Computed values

slab model of the monoclinic ZrO<sub>2</sub> (-111) surface (P21/c, free-standing, 6 cation layers), without passivation, 1 Ce_Zr per 44 Å² cell, dopants in the top cation layer by r²SCAN+rVV10 (remark: not checked against measurements) => mean effective co-ordination number of cerium 5.3, ⟨d<sub>bond</sub>⟩ of Ce 2.230 angstrom, average Bader charge of Ce 2.37 e, average bond vector change in regions remote from the dopants 0.00 angstrom